Formula	Method	Shear modulus (Hill average) [GPa]	Young's modulus (Hill average) [GPa]	Elastic constant C11 [GPa]	Elastic constant C12 [GPa]	Elastic constant C44 [GPa]	Poisson's ratio (Hill average)	experimental value
rock-salt sodium chloride	PBE	14.27	35.67	48.05	11.64	12.11	0.250	shear modulus = 14.76 GPa (rock salt, 300 K, Hill average from single-crystal constants, ultrasonic pulse), Young's modulus = 40.1 GPa, C11 = 49.1 GPa (cubic, single crystal, 298 K, adiabatic), C12 = 12.6 GPa (single crystal, 300 K, adiabatic, ultrasonic), C44 = 12.8 GPa (293 K), Poisson's ratio = 0.25 (rock salt)